Calculated properties

| crystal | space group | method | result |
|---|---|---|---|
| ScAu2 | I4/mmm | r2SCAN | elastic modulus c11 163 GPa; elastic modulus c12 120 GPa; elastic modulus c13 98.1 GPa; elastic modulus c33 244 GPa; elastic modulus c44 56.0 GPa; elastic modulus c66 92.1 GPa |
| intermetallic Sr2Au3Sn | No. 25 | r2SCAN | elastic modulus c44 15.9 GPa; elastic modulus c55 25.5 GPa; elastic modulus c66 22.1 GPa |
| CaGa2N4Si | No. 121 | r2SCAN | elastic modulus c11 325 GPa; elastic modulus c12 114 GPa; elastic modulus c13 145 GPa; elastic modulus c33 143 GPa; elastic modulus c44 133 GPa; elastic modulus c66 82.3 GPa |
| intermetallic Cu5Au6 | No. 71 | r2SCAN | elastic modulus c44 55.8 GPa; elastic modulus c55 4.9 GPa; elastic modulus c66 62.0 GPa |
| O6Se2V | No. 14 | r²SCAN+U | elastic modulus c11 123 GPa; elastic modulus c12 23.5 GPa; elastic modulus c13 16.0 GPa; elastic modulus c22 29.1 GPa; elastic modulus c23 24.5 GPa; elastic modulus c33 46.7 GPa |
| B2CaH10N2 | No. 5 | r²SCAN+rVV10 | elastic modulus c11 49.8 GPa; elastic modulus c12 10.7 GPa; elastic modulus c13 13.7 GPa; elastic modulus c22 34.8 GPa; elastic modulus c23 12.5 GPa; elastic modulus c33 39.4 GPa |
| manganese nitride (MnN) | No. 2 | r2SCAN | elastic modulus c44 22.0 GPa; elastic modulus c55 107 GPa; elastic modulus c66 111 GPa; elastic modulus c14 -7.5 GPa; elastic modulus c15 -3.1 GPa; elastic modulus c16 7.1 GPa |
| intermetallic TaRhPt4 | No. 12 | r2SCAN | elastic modulus c46 -30.9 GPa |
| C4H14Br4N2Pb | No. 2 | r²SCAN+rVV10 | elastic modulus c24 -0.5 GPa; elastic modulus c25 -0.1 GPa; elastic modulus c26 -0.5 GPa; elastic modulus c34 -2.9 GPa; elastic modulus c35 0.0 GPa; elastic modulus c36 1.3 GPa |
| GaInS2Se2Zn | No. 1 | r2SCAN | elastic modulus c44 35.2 GPa; elastic modulus c55 34.5 GPa; elastic modulus c66 30.5 GPa; elastic modulus c14 -0.2 GPa; elastic modulus c15 0.3 GPa; elastic modulus c16 0.7 GPa |
| Br6InSb | No. 5 | r²SCAN+rVV10 | elastic modulus c44 5.3 GPa; elastic modulus c55 5.4 GPa; elastic modulus c66 8.5 GPa; elastic modulus c15 0.2 GPa; elastic modulus c25 -0.6 GPa; elastic modulus c35 -0.4 GPa |
| intermetallic Ca2ZnIn3 | No. 25 | r2SCAN | elastic modulus c11 46.6 GPa; elastic modulus c12 24.7 GPa; elastic modulus c13 25.6 GPa; elastic modulus c22 110 GPa; elastic modulus c23 30.9 GPa; elastic modulus c33 108 GPa |
| C4H7LiO2 | No. 14 | r²SCAN+rVV10 | elastic modulus c46 -2.2 GPa |
| intermetallic MnIr2Al3 | No. 123 | r2SCAN | elastic modulus c11 357 GPa; elastic modulus c12 85.0 GPa; elastic modulus c13 123 GPa; elastic modulus c33 193 GPa; elastic modulus c44 136 GPa; elastic modulus c66 120 GPa |
| MnO6PtTe | No. 163 | r²SCAN+U | elastic modulus c11 301 GPa; elastic modulus c12 134 GPa; elastic modulus c13 80.4 GPa; elastic modulus c33 138 GPa; elastic modulus c44 50.1 GPa; elastic modulus c15 -7.6 GPa |
| Zr3PdO | Cmcm | r2SCAN | elastic modulus c44 49.0 GPa; elastic modulus c55 79.6 GPa; elastic modulus c66 66.6 GPa |
| Ba3P4 | Fdd2 | r²SCAN+rVV10 | elastic modulus c11 65.8 GPa; elastic modulus c12 27.2 GPa; elastic modulus c13 22.1 GPa; elastic modulus c22 55.7 GPa; elastic modulus c23 29.8 GPa; elastic modulus c33 80.6 GPa |
| Sr5Ir2Zn5 | C2/m | r2SCAN | elastic modulus c46 3.3 GPa |
| PRuSe | No. 14 | r2SCAN | elastic modulus c44 102 GPa; elastic modulus c55 93.3 GPa; elastic modulus c66 111 GPa; elastic modulus c15 14.0 GPa; elastic modulus c25 -14.0 GPa; elastic modulus c35 -30.4 GPa |
| PS3Sc6Se2 | No. 12 | r2SCAN | elastic modulus c11 162 GPa; elastic modulus c12 51.6 GPa; elastic modulus c13 65.6 GPa; elastic modulus c22 161 GPa; elastic modulus c23 68.6 GPa; elastic modulus c33 155 GPa |
| calcium silver oxide (CaAgO2) | No. 12 | r2SCAN | elastic modulus c11 164 GPa; elastic modulus c12 79.9 GPa; elastic modulus c13 73.2 GPa; elastic modulus c22 206 GPa; elastic modulus c23 64.1 GPa; elastic modulus c33 159 GPa |
| rhombohedral Al8Mn5 | - | r2SCAN | elastic modulus c11 169 GPa; elastic modulus c12 49.6 GPa; elastic modulus c13 44.1 GPa; elastic modulus c33 169 GPa; elastic modulus c44 64.5 GPa; elastic modulus c14 -3.3 GPa |
| scandium phosphide (Sc5P2) | No. 2 | r2SCAN | elastic modulus c45 1.9 GPa; elastic modulus c46 -2.7 GPa; elastic modulus c56 2.8 GPa |
| C11H7N5 | No. 9 | r²SCAN+rVV10 | elastic modulus c46 0.5 GPa |